- (10-10)-oriented BiNa3 surface (space group P-3c1, #165), 13.5 Å thick film: vdW-DF2 (remark: doubtful) work function 3.87 eV
- Sr2Sb (space group I4/mmm, #139), point defect Pb_Sb, 1 in every 10 substituted: r2SCAN (remark: doubtful: the cells may be in different spin or electronic states, so their differences needn't come from the stated change) cell parameter a 5.038 Å, unit-cell edge length c 17.91 Å, average distance from the impurity site to the 9 nearest atoms 3.522 Å, ΔV_atom/V_atom 0.098 %
- (101)-oriented PtSe surface (space group P42/m, #84), 9.6 Å thick film: r2SCAN EA 5.06 eV
- η-Sn4Au (space group Ccce, #68): PBEsol density of states N(E) averaged over approximately EF ± 0.4 eV 0.409 states/eV per atom
- Zn2BeMgTe4 (space group P3m1, #156): r2SCAN theoretical minimum direct band gap 2.221 eV
- CoFe7 (space group P-6m2, #187): r2SCAN cell parameter a 2.433 Å, unit-cell edge length c 15.41 Å
- NiO2F (space group C2221, #20): optPBE-vdW density of states N(E) averaged over approximately EF ± 0.4 eV 0.506 states/eV per atom
- TaNO (space group C2/m), Pb substituting for Ta (next to 4 N and 2 O), 1 in 16: r2SCAN cell spin magnetic moment 1 Bohr magnetons, maximum site-projected spin moment 0.602 Bohr magnetons
- Cu3AgNi (space group R3m, #160): r2SCAN+rVV10 net spin moment 0.08 μB per atom
- (001)-oriented Al2Pt8Rh surface (space group C2/m, #12), 11.8 Å thick film: HSEsol density of states N(E) averaged over approximately EF ± 0.2 eV 0.534 states/eV per atom
- Ti5In6 (space group Immm), neutral Ti vacancy (site 2 of 3), 33-atom cell, Ti-rich: HSE06 (remark: doubtful: it includes the strain energy of another functional's geometry) defect formation enthalpy ΔHf -0.68 eV
- (100)-oriented NiCo2B surface (space group I-4, #82), 8.4 Å thick film: HSE06 (remark: doubtful: it includes the strain energy of another functional's geometry) E_surf 2.06 J m-2